Calculated properties

a freestanding (100)-oriented monoclinic HfO<sub>2</sub> (P21/c) thin film with a thickness of 6 cation layers (with 2 NH in place of 2 O per face in a 27 Å² surface unit cell) was studied in r²SCAN+rVV10 (remark: not checked against measurements), where its effective coordination number in cation layer 1 (counted from the surface, mean of both faces) equals 5.7, its effective coordination number in cation layer 2 (counted from the surface, mean of both faces) equals 6.5 and its effective coordination number in cation layer 3 (counted from the surface, mean of both faces) equals 6.8. Within r²SCAN+rVV10, a free-standing (001) film of 6 cation layers cut from monoclinic (P21/c) ZrO2 (with 1 NH3 taken up on each face per 27 Å² cell) (remark: not checked against measurements) is found to have an effective coordination number in cation layer 1 (counted from the surface, mean of both faces) of 6.2, an effective coordination number in cation layer 2 (counted from the surface, mean of both faces) of 6.6 and an effective coordination number in cation layer 3 (counted from the surface, mean of both faces) of 6.7. a vacuum-separated Hf<sub>0.5</sub>Zr<sub>0.5</sub>O<sub>2</sub> (110) slab containing 4 cation planes and constructed from the tetragonal structure (space group P42/nmc) (hafnium and zirconium occupying alternate planes, nothing adsorbed, symmetry not allowed to lower, indexed using cell edges of 3.6, 3.6 and 5.2 Å) was studied in r²SCAN+rVV10 (remark: not checked against measurements; keeps its phase only while its symmetry is held), where its effective coordination number in cation layer 1 (counted from the surface, mean of both faces) equals 5.0 and its effective coordination number in cation layer 2 (counted from the surface, mean of both faces) equals 6.2.